Within DFT-HSE06, the (100) surface plane of C$_{10}$H$_{8}$CoN$_{8}$O$_{2}$ (P$\bar{1}$) (outermost layer N, subsurface N and 2 C, from the bulk band edges) is found to have an electron affinity of 4.4 eV. Within r2SCAN+rVV10, Ta$_{6}$O$_{19}$Te$_{2}$ (P6$_{3}$/m) is found to have an exfoliation energy of 48.3 meV/Å², an exfoliation energy of 60 meV/atom, an exfoliation energy without relaxing the layer of 65.5 meV/Å² and an exfoliation energy from a better stacking of 50.0 meV/Å². The (100) surface of B2 ScCd (Pm-3m) (ending in Cd over Sc) was studied in DFT-r2SCAN, where its work function equals 4.0 eV. Within DFT-HSE06, interstitial H ($\mathrm{H_{i}}$) in InBiBa$_{2}$Se$_{5}$ (Cmc2$_{1}$) is found to have a transition level above valence band (+1/-1) of 1.46 eV and a transition level below conduction band (+1/-1) of 0.32 eV. Within r2SCAN with HSE06 band edges, a vacant Y site (VY) in spinel MgY$_{2}$S$_{4}$ (in the growth regime where the defect forms most readily) (remark: further charges may be stable) is found to have a formation energy with Fermi level in mid gap of 3.45 eV. Within r2SCAN+rVV10, NpHg$_{2}$O$_{4}$ (P$\bar{1}$) is found to have a nearest neighbours (Np–O) of 1.99 Å and a nearest neighbours (Hg–O) of 2.14 Å. Interstitial H ($\mathrm{H_{i}}$) in Cu$_{3}$AgO$_{2}$ (R$\bar{3}$m) was studied in r2SCAN with HSE06 band edges, where its transition level above valence band (+1/0) equals 1.39 eV, its transition level below conduction band (+1/0) equals 0.56 eV, its transition level above valence band (0/-1) equals 1.61 eV and its transition level below conduction band (0/-1) equals 0.34 eV. Within DFT-r2SCAN, the (100) surface of Rb2PdH4 (P42/mnm) (ending in H over Rb2PdH2) is found to have an outer atoms move out from slab middle (H) of -0.17 Å. Within DFT-r2SCAN, Co$_{12}$Sc$_{2}$P$_{7}$ (P$\bar{6}$) is found to have a nearest neighbours (Co–P) of 2.11 Å and a nearest neighbours (Sc–P) of 2.73 Å. Within r2SCAN with HSE06 band edges, a Cl dopant on an O site (ClO) in beta-CaSiO$_{3}$ (P$\bar{1}$) (Wyckoff position 2i (0.24, 0.63, 0.52), at the chemical potential limit that most favours the defect) is found to have a formation energy with Fermi level in mid gap of 1.64 eV. A vacant Tl site (VTl) in Tl$_{2}$Rb$_{3}$I$_{5}$ (C2/m) (in the growth regime where the defect forms most readily) was studied in r2SCAN+rVV10 with HSE06 band edges (remark: further charges may be stable), where its formation energy with Fermi level at valence band top (charge 0) equals 1.52 eV and its formation energy with Fermi level at valence band top (charge -1) equals 2.37 eV. Within r2SCAN+rVV10, the (001) surface plane of ZrSe$_{3}$ (P2$_{1}$/m) (outermost layer 2 Se, subsurface Zr) is found to have a cleavage energy of 20.9 meV/Å² and a tensile surface stress averaged over directions of 0.0 N/m.